DFT results

the reaction CH2CH* → CH2* + CH* on Al-terminated γ-TiAl(110) was studied in optB88-vdW//rev-vdW-DF2 (remark: the same calculation in rev-vdW-DF2 missed its lab check), where its activation barrier from the adsorbed reactant equals 0.85 eV.
Within rev-vdW-DF2, the surface reaction CHCF2_ads → CCF2_ads + H_ads on single-crystal Ir(111) (remark: this method missed its lab check) is found to have an activation barrier from the adsorbed reactant of 0.44 eV.
Within optB88-vdW//rev-vdW-DF2, the reaction Ru(PhEt)(chd)* → Ru(chd)* + PhEt* on Ru(0001) precovered with 5.0 H per nm² (1.59 nm² cell, PhEt: ethylbenzene, chd: 1,3-cyclohexadiene) (remark: the same calculation in rev-vdW-DF2 missed its lab check on clean surfaces' barriers; the search may have missed a lower arrangement of the layer; the path may rise further; only an estimate, as no saddle converged) is found to have an activation barrier from the adsorbed reactant of 0.97 eV.
Within r2SCAN+rVV10//rev-vdW-DF2, the reaction Mo(N(CH3)2)4(NH)* → Mo(HN(CH3)2)(N(CH3)2)3N* on Mo/N-terminated β-Mo2N(001) (remark: the same calculation in rev-vdW-DF2 missed its lab check) is found to have an activation barrier from the adsorbed reactant of 1.36 eV.
Within rev-vdW-DF2, the reaction N2H4* → NH2NH* + H* on Mo(110) (remark: this method missed its lab check) is found to have an activation barrier from the adsorbed reactant of 0.58 eV and an energy of the transition state relative to the gas-phase reactant of -1.15 eV.
Within RPBE//rev-vdW-DF2, the reaction Ni(dmap)* → Ni(CH3N(CH3)CH2C(CH3)O)* + H* on Si-terminated NiSi2(111) (dmap: 1-dimethylamino-2-propoxide) (remark: the barrier may be too low, as DFT didn't follow the whole path) is found to have an activation barrier from the adsorbed reactant of 1.53 eV.
the dissociation of SiH* into H* and Si* on Si-terminated C54 TiSi2(111) was studied in r2SCAN+rVV10//rev-vdW-DF2 (remark: the same calculation in rev-vdW-DF2 missed its lab check), where its activation barrier from the adsorbed reactant equals 0.41 eV.
the decomposition of chemisorbed or physisorbed NiHCl to surface-bound NiCl and H on Al/Ni-terminated NiAl(110) was studied in optB88-vdW//rev-vdW-DF2 (remark: the same calculation in rev-vdW-DF2 missed its lab check), where its activation barrier from the adsorbed reactant equals 0.31 eV.
Within rev-vdW-DF2, the surface reaction CNH2_ads → CNH_ads + H_ads on single-crystal Ni(111) (remark: this method missed its lab check) is found to have an activation barrier from the adsorbed reactant of 1.35 eV.
Within optB88-vdW//rev-vdW-DF2, the reaction Rh(EtCp)(chd)* → Rh(chd)* + (EtCp)* on Rh(111) (chd: 1,3-cyclohexadiene) (remark: the same calculation in rev-vdW-DF2 missed its lab check; the path may rise further; only an estimate, as no saddle converged) is found to have an activation barrier from the adsorbed reactant of 0.36 eV and an energy of the transition state relative to the gas-phase reactant of -1.15 eV.
Within rev-vdW-DF2, the reaction CCCC* → 2 C2* on Ni-terminated δ-Ni2Si(100) (axes b < a < c) (remark: this method missed its lab check) is found to have an activation barrier from the adsorbed reactant of 0.99 eV.
Within RPBE//rev-vdW-DF2, the reaction N(CH3)2* → CH3NCH2* + H* on Si-terminated tetragonal MoSi2(112) precovered with 1.6 N(CH3)2 per nm² (1.24 nm² cell) is found to have an activation barrier from the adsorbed reactant of 1.22 eV, a reverse activation barrier from the separately adsorbed products of 0.86 eV and an energy of the transition state less that on the clean surface, both relative to the gas of 0.26 eV.
Within RPBE//rev-vdW-DF2, CH3Br* → CH3* + Br* on the Al-terminated Al3Ti(110) surface is found to have an activation barrier from the adsorbed reactant of 0.76 eV and an energy of the transition state relative to the gas-phase reactant of 0.78 eV.
Within r2SCAN+rVV10//rev-vdW-DF2, the surface reaction CH3CH(CH3)OH_ads → CH3CH(CH3)O_ads + H_ads on single-crystal W(110) (remark: the same calculation in rev-vdW-DF2 missed its lab check) is found to have an activation barrier from the adsorbed reactant of 0.27 eV and an energy of the transition state relative to the gas-phase reactant of -0.94 eV.
the surface reaction CH2C(O)CHNCH2O_ads → CH2C(O)CHNCHO_ads + H_ads on single-crystal Cu(111) was studied in optB88-vdW//rev-vdW-DF2 (remark: the same calculation in rev-vdW-DF2 missed its lab check), where its activation barrier from the adsorbed reactant equals 1.07 eV.
Within r2SCAN+rVV10//rev-vdW-DF2, SiF2CH3* → SiFCH3* + F* on the Si-terminated Mo3Si(110) surface (remark: the same calculation in rev-vdW-DF2 missed its lab check) is found to have an activation barrier from the adsorbed reactant of 0.39 eV.
Within RPBE//rev-vdW-DF2, the decomposition of chemisorbed or physisorbed CH3CH2CHC to surface-bound CH3CHCHC and H on Ni/Si-terminated NiSi(111) is found to have an activation barrier from the adsorbed reactant of 1.23 eV.
HCHO* → HCO* + H* on the Si-terminated NbSi2(10-12) surface was studied in r2SCAN+rVV10//rev-vdW-DF2 (remark: the same calculation in rev-vdW-DF2 missed its lab check; the surface itself rearranges), where its activation barrier from the adsorbed reactant equals 1.22 eV and its energy of the transition state relative to the gas-phase reactant equals -0.89 eV.
the reaction Sc(Cp)* → Sc(cyclo[CCHCHCHCH])* + H* on Al/Sc-terminated Al3Sc(111) was studied in RPBE//rev-vdW-DF2, where its activation barrier from the adsorbed reactant equals 1.38 eV.
Within r2SCAN+rVV10//rev-vdW-DF2, breakdown of Al(C2H5)I already adsorbed on Al-terminated θ-CuAl2(001) into co-products AlI* and C2H5* (remark: the same calculation in rev-vdW-DF2 missed its lab check) is found to have an activation barrier from the adsorbed reactant of 0.61 eV.
Within RPBE//rev-vdW-DF2, the surface reaction OSiO* → SiO* + O* on the Si-terminated PtSi(011) surface (axes b < a < c) is found to have an activation barrier from the adsorbed reactant of 1.70 eV.
the reaction cyclo[C(CH2CH3)(SiH)CHCHCHCH]* → cyclo[C(CH2CH3)(Si)CHCHCHCH]* + H* on Ru/Si-terminated CsCl-type RuSi(110) was studied in RPBE//rev-vdW-DF2, where its activation barrier from the adsorbed reactant equals 0.71 eV.
Within rev-vdW-DF2, the reaction HCN* → CH* + N* on Si-terminated HfSi(210) (axes b < c < a) (remark: this method missed its lab check) is found to have an activation barrier from the adsorbed reactant of 0.77 eV and an energy of the transition state relative to the gas-phase reactant of -1.01 eV.